First-principles data

BeMgF₄ [I4₁/amd]
functional: DFT (r2SCAN)
formation enthalpy: -3.63 eV/atom

SrCoS2 [Cmcm]
functional: r2SCAN+rVV10
calculated smallest direct gap: 1.22 eV

Rb4PdO3 [Imma]
functional: DFT (r2SCAN)
volume: 22.4 Å³/atom

SrCo2TeO6 [R3]
functional: r2SCAN+U
theoretical density: 5.94 g/cc
decomposition energy ΔEd (compound minus competing phases): 69 meV per atom